1. wurtzite GaN, Mn atom occupying a Ga lattice site complexed with the N vacancy, charge +3, spin 2, about Cs symmetry, nucleus: Ga with 4 N at 1.94 to 1.97 Å, 3.34 Å from the atom with the most spin: DD-PBE0 on HSE06 geometries CQ(⁶⁹Ga) -7.18 MHz, spin density integrated over the atom's Voronoi cell 0.011 electrons
2. β-Ga2O3 (space group C2/m), Li atom occupying a Ga lattice site complexed with a Ti atom occupying a Ga lattice site, charge +2, spin 3/2, on the Ga site with 4 O at a mean 1.84 Å and the Ga site with 6 O at a mean 2.00 Å, about Cs symmetry, nucleus: Ga with 6 O at 1.93 to 2.06 Å, 4.4 Å from the atom with the most spin, mean of 2 alike: PBEsol on HSE06 geometries (remark: the ground state is unsure; the sign means little, as η is near 1) CQ(⁶⁹Ga) 10.6 MHz
3. monoclinic ZrO2, Ga atom occupying a Zr lattice site complexed with a Nb atom occupying a Zr lattice site, charge +1, spin 1/2, about C1 symmetry, nucleus: Ga with 6 O at 1.91 to 2.15 Å, part of the defect, 2.15 Å from the atom with the most spin: r2SCAN on HSE06 geometries (remark: a lower, rearranged state exists) CQ(⁶⁹Ga) 20.5 MHz, spin density integrated over the atom's Voronoi cell -0.008 electrons